DFT results

Calculations on the band of the symmetric Si-C stretch of CH3 bonded to Si (mixed with the symmetric Si-O stretch of O bonded to two Si; one mode per cell) at the reacting site before the step O-SiMe3* + InMe3 → O-InMe2* + SiMe4 (earlier: SiMe3(NMe2) binds at O-H and loses NMe2 as HNMe2) on low-cristobalite SiO2(101) (single-silanol coverage: 4.9 nm⁻²) (computational cell 1.6 nm² in area) with DFT (PBEsol) yield an average bond length for the stretching mode of 1.864 Å.